Calculated properties

crystal, space group, case, functional, result
RhSi3As2, No. 1, "Fe substituting for Rh (site 2 of 2), substituted fraction x = 1/6", r2SCAN+rVV10, calculated largest energy gap near the Fermi level 0.463 eV; calculated gap between the highest occupied and lowest unoccupied levels 0.463 eV
(001)-oriented Ti2MoGe2Si4 surface, No. 21, 6.5 Å thick film, PBEsol, surface formation energy 2.2 J/m^2
Pd3Cu5, No. 65, -, HSE06, calculated electronic band gap 0.0 eV
(110)-oriented Sc3Au2Cu surface, No. 123, 9.4 Å thick film, r2SCAN+SOC, workfunction 3.7 eV